the vapor-phase ligand redistribution VCl4 + Al(N(CH3)2)3 → V(N(CH3)2)Cl3 + Al(N(CH3)2)2Cl was studied in r2SCAN-D4//ωB97X-D3(BJ) (remark: not checked against measurements), where its ΔHr(T = 298 K) equals -95.4 kJ mol⁻¹.
the gas-phase protolysis WOCl4 + CH3CH2OH → WO(CH3CH2O)Cl3 + HCl was studied in PW6B95-D3(BJ)//ωB97X-D3(BJ) (remark: the same calculation in ωB97M-V missed its lab check on transition metals' reaction enthalpies), where its ΔHr(T = 298 K) equals -34.1 kJ mol⁻¹.
Within ωB97M-V//ωB97X-D3(BJ), the gas-phase protolysis ReF6 + N2H4 → Re(NH2NH)F5 + HF (remark: this method missed its lab check on transition metals' reaction enthalpies; spin-contaminated; strong spin-orbit coupling is left out) is found to have a ΔHr(T = 298 K) of -91.5 kJ mol⁻¹, a Gibbs free energy of the products relative to the reactants at 100 °C and 1 bar of -91.1 kJ mol⁻¹, a Gibbs free energy of the products relative to the reactants at 200 °C and 1 bar of -91.3 kJ mol⁻¹, a Gibbs free energy of the products relative to the reactants at 300 °C and 1 bar of -91.8 kJ mol⁻¹ and a Gibbs free energy of the products relative to the reactants at 400 °C and 1 bar of -92.5 kJ mol⁻¹.
Within r2SCAN-D4//ωB97X-D3(BJ), MoO2(NH2)Cl + NH3 → MoO2(NH2)2 + HCl (gas-phase protonolysis) (remark: the same calculation in ωB97M-V missed its lab check on transition metals' reaction enthalpies) is found to have a ΔHr(T = 298 K) of 64.4 kJ mol⁻¹.
Within PBE0-D3(BJ)//ωB97X-D3(BJ), TaH3(CH3O)2 + H2 → TaH4(CH3O) + CH3OH (gas-phase protonolysis) (remark: the same calculation in ωB97M-V missed its lab check on transition metals' reaction enthalpies) is found to have a ΔHr(T = 298 K) of 194.9 kJ mol⁻¹.
the gas-phase protolysis Al(C2H5)(NH2)2 + NH3 → Al(NH2)3 + C2H6 was studied in CCSD(T)//ωB97X-D3(BJ), where its ΔHr(T = 298 K) equals -93.1 kJ mol⁻¹.
the gas-phase ligand exchange WH3(O)F + AlH3 → WH4(O) + AlH2F was studied in PW6B95-D3(BJ)//ωB97X-D3(BJ) (remark: not checked against measurements), where its ΔHr(T = 298 K) equals 10.0 kJ mol⁻¹.
the gas-phase reaction CF2C(OH)CHC(CF3)OH → CF2CCHC(CF3)O + H2O was studied in r2SCAN+rVV10//PBE0-D3(BJ) (remark: not checked against measurements), where its ΔHr(T = 298 K) equals 129.9 kJ mol⁻¹.
the gas-phase protolysis WOF4 + HN(CH3)2 → WO(N(CH3)2)F3 + HF was studied in r2SCAN-D4//ωB97X-D3(BJ) (remark: the same calculation in ωB97M-V missed its lab check on transition metals' reaction enthalpies), where its ΔHr(T = 298 K) equals 30.0 kJ mol⁻¹.
WH2Cl3 + H2 → WH3Cl2 + HCl (gas-phase protonolysis) was studied in PBE0-D3(BJ)//ωB97X-D3(BJ) (remark: the same calculation in ωB97M-V missed its lab check on transition metals' reaction enthalpies; a structure keeps a stray imaginary mode; strong spin-orbit coupling is left out), where its ΔHr(T = 298 K) equals 94.0 kJ mol⁻¹.
the gas-phase reaction Ru(C6H6) + Si(OH)4 → RuH(OSi(OH)3)(C6H6) (second reactant: a molecular model of a silanol, in a model with no Si-H; surface modeled: silica) was studied in PW6B95-D3(BJ)//ωB97X-D3(BJ) (ωB97X-V for some structures) (remark: not checked against measurements; the new group bends back onto the metal, which a surface may not allow), where its ΔHr(T = 298 K) equals -179.0 kJ mol⁻¹.
the vapor-phase ligand metathesis of SiHI2CH2CH3 with Zn(C2H5)2 giving SiI2(CH2CH3)2 and ZnH(C2H5) was studied in PW6B95-D3(BJ)//ωB97X-D3(BJ) (remark: not checked against measurements), where its ΔHr(T = 298 K) equals -41.3 kJ mol⁻¹.
the vapor-phase reaction of the amidinate Ir(Me-amd)(CO)2 with CH4 yielding IrH(Me-amd)(CH3)(CO)2 (Me-amd: N,N'-dimethylacetamidinate) was studied in PW6B95-D3(BJ)//ωB97X-D3(BJ) (remark: the same calculation in ωB97M-V missed its lab check on transition metals' reaction enthalpies), where its ΔHr(T = 298 K) equals 56.1 kJ mol⁻¹.
the gas-phase reaction Mo(N(CH3)2)4 + cyclo[NHSiH2NHSiH2] → Mo(NHSiH2NHSiH2N(CH3)2)(N(CH3)2)3 (second reactant: a molecular model of a silazane ring of two Si; surface modeled: silicon nitride) was studied in r2SCAN-D4//ωB97X-D3(BJ) (remark: not checked against measurements; a structure keeps a stray imaginary mode), where its ΔHr(T = 298 K) equals -97.7 kJ mol⁻¹.
the gas-phase reaction MoOF4 + Si(NH2)4 → Mo(NHSi(NH2)3)(OH)F4 (second reactant: a molecular model of an amino group; surface modeled: silicon nitride) was studied in PW6B95-D3(BJ)//ωB97X-D3(BJ) (remark: not checked against measurements; the new group bends back onto the metal, which a surface may not allow; a species has a lower, rearranged form), where its ΔHr(T = 298 K) equals 27.2 kJ mol⁻¹.
Within PBE0-D3(BJ)//ωB97X-D3(BJ), the gas-phase reaction of Co(CH2CHCH2)(CO)2 with H2O giving the oxidative-addition product CoH(CH2CHCH2)(OH)(CO)2 (remark: the same calculation in ωB97M-V missed its lab check on transition metals' reaction enthalpies; a species has a lower, rearranged form; the path may end in a higher isomer of the product) is found to have a ΔHr(T = 298 K) of 83.4 kJ mol⁻¹.